Simulation summary

We ran PBE+D3 on moissanite-6H (silicon carbide) ([11-20]–[0001] shear strain: +1.8%) and found that its calculated band gap is 2.03 eV. In the lab, unstrained SiC (6H, P63mc) shows a band gap of 3.0 eV (298 K).

We ran MACE-MPA-0 (machine-learned potential) on cerium monoxide (space group Fm-3m) and found that its longitudinal speed of sound in a polycrystal is 5.739 km/s, its transverse speed of sound in a polycrystal is 2.880 km/s and its elastic Debye temperature is 385.8 K.